Formula & Space group & Case & Theory & Remark & Result \\
\hline
Mn$_6$FeInO$_2$ (manganese iron indium oxide) & #225 & - & r2SCAN & - & cell volume per atom 14 Å³ per atom \\
SrPb$_2$Se$_3$ (strontium lead selenide) & #71 & - & revTPSS & - & theoretical smallest direct gap 1.493 eV \\
Ni2RhAl5 & Imm2 & - & SevenNet-l3i5 (machine-learned potential) & - & cell volume per atom 13 Å³ per atom \\
SnSb2O6 & C2/c & -1.6% biaxial strain in the (001) plane & SOGGA11 & - & cell volume per atom 13 Å³ per atom \\
Tl2O6BrCl & R3m & - & BLYP & - & bulk modulus 13 GPa \\
La3Cu4Ge4 & I-43m & - & SevenNet-l3i5 (machine-learned potential) & - & cell volume per atom 20 Å³ per atom \\
Sc$_2$GeCl$_2$ & #166 & - & r2SCAN+D3(BJ) & - & theoretical energy gap 0.0 eV \\
In4SbSe3 & I4/mmm & - & PBEsol & - & theoretical energy gap 0.0 eV \\
CrFeCo4Al2 & R-3m & - & r2SCAN & - & v$_t$ (polycrystal) 3.998 km s⁻¹; Debye temperature (elastic) 589.0 K \\
Au8AgSn2 & C2/m & - & PET-OMAD-S (machine-learned potential) & - & enthalpy of formation 0.0 eV atom⁻¹ \\
MnPd$_3$Ag$_4$ intermetallic & #71 & - & MACE-MPA-0 (machine-learned potential) & - & enthalpy of formation -0.1 eV atom⁻¹ \\
VFeNi2 & P4/mmm & -0.5% biaxial strain in the (001) plane & r2SCAN & doubtful & density of states within about 0.2 eV of the Fermi energy 0.613 states/eV per atom; mean Fermi speed 2.078 10⁵ m/s; spin polarization ratio near the Fermi energy -89.85 %; largest local spin magnetic moment μ$_{spin}$ 2.646 μB \\
LiAg$_2$NbSe$_4$ (lithium silver niobium selenide) & #111 & - & PET-OMat-S (machine-learned potential) & - & lowest optical-branch frequency at the BZ center (negative for an imaginary mode) 43.43 cm-1 \\
SrPb$_2$Br$_6$ (strontium lead bromide) & #166 & - & rVV10 & - & directionally averaged hole effective mass (harmonic mean) 1.968 mₑ; Voigt–Reuss–Hill shear modulus 7.74 GPa; aggregate Young's modulus Y (VRH) 20.37 GPa; C$_{11}$ 33.87 GPa; C$_{12}$ 13.85 GPa \\
V$_2$Rh$_2$GaAl intermetallic & #187 & - & PBEsol & - & lowest optical-branch frequency at the BZ center (negative for an imaginary mode) -54.41 cm-1 \\
MoP (molybdenum phosphide) & #194 & biaxially strained by +2% in the (0001) plane, cell otherwise fixed & r2SCAN & - & density of states within about 0.2 eV of the Fermi energy 0.422 states/eV per atom; mean Fermi speed 5.874 10⁵ m/s; energy difference ΔE with respect to the unstrained lattice 15.56 meV atom⁻¹; mean in-plane stress σ$_∥$ (positive = tensile) 8.518 GPa \\